CaPb₂Br₆, V(Pb)⁰ defect in a sheet, 27 atoms per supercell | WC | VBM depth below vacuum: 6.76 eV
HfTe(11-20) slab (P-6m2), 7.4 Å thick | TM | VBM depth below vacuum: 3.70 eV
cadmium iodide (CdI₂), Zn(Cd) defect in a sheet, 1 out of 16 | HISS | VBM depth below vacuum: 7.35 eV
Ga4SiO8 (C2/m), (001) surface, 7.5 Å film | HISS | VBM depth below vacuum: 8.45 eV
Sc2Se3 (P21/m), (010) surface, 9.5 Å film | HSE06 | VBM depth below vacuum: 6.21 eV
Na₃Tl₂Br₅(100) slab (C2/m), 6.3 Å thick | HSE06 | VBM depth below vacuum: 6.92 eV
nickel disulfide (NiS₂), atomically thin sheet | TASK | VBM depth below vacuum: 5.25 eV
GaAlPSb (Cm), (010) surface, 6.1 Å film | r2SCAN | VBM depth below vacuum: 5.35 eV
Cs2NaCrF6 (Fm-3m), (110) surface, 6.1 Å film | HSEsol | VBM depth below vacuum: 6.42 eV
Cs₂SrSn₂Se₄(010) slab (C2/m), 8.5 Å thick | HSE06 (remark: doubtful: the cells may differ in a second way, such as a distortion that only some of them made, so their differences needn't come from the stated change) | VBM depth below vacuum: 4.46 eV
Rb2CdSbH (P21/m), (010) surface, 4.7 Å film | r2SCAN | VBM depth below vacuum: 2.62 eV
Ga₅NPAs₃(010) slab (Cm), 5.7 Å thick | HSEsol | VBM depth below vacuum: 5.80 eV
Li₉BiSb₂(001) slab (Immm), 20.8 Å thick | PBEsol | VBM depth below vacuum: 3.79 eV
KZrSe₂F(010) slab (P2₁/m), 5.7 Å thick | r2SCAN+SOC | VBM depth below vacuum: 4.94 eV
BeCdSe2 (Pmc21), (010) surface, 13.9 Å film | r2SCAN | VBM depth below vacuum: 5.70 eV
KGeTe3 (P-1), (001) surface, 6.5 Å film | HSE06 | VBM depth below vacuum: 3.91 eV
HgZnTe₂(110) slab (I-42d), 11.1 Å thick | r2SCAN+rVV10 | VBM depth below vacuum: 5.24 eV
Mg₂SeTe(110) slab (I-42d), 17.5 Å thick | HSE06 | VBM depth below vacuum: 6.49 eV
InAlS2 (C2/m), (110) surface, 15.2 Å film | HLE17 | VBM depth below vacuum: 6.40 eV
HfSHBr (R3m), atomically thin sheet, 2L | LDA (remark: doubtful) | VBM depth below vacuum: 6.79 eV
CuIrS₂(100) slab (C2/m), 17.5 Å thick | HLE16 | VBM depth below vacuum: 4.72 eV
FeBi2F8 (C2/m), (010) surface, 11.0 Å film | r2SCAN | VBM depth below vacuum: 4.14 eV
CsBiSTe(11-20) slab (R3m), 13.0 Å thick | r2SCAN+D4 | VBM depth below vacuum: 4.18 eV
InGaSTe (R3m), atomically thin sheet, 1-layer | LDA (remark: doubtful) | VBM depth below vacuum: 6.27 eV